First-principles data

- Zn3BeTe4 in P-43m, density: 18, kelvin: 300, masses: electron 0.59 hole 1.72: the equilibrium of acceptors and holes Fermi level at 300 K, above the valence-band top 0.12 eV, share of the dopant's charge that native defects cancel 0.0 %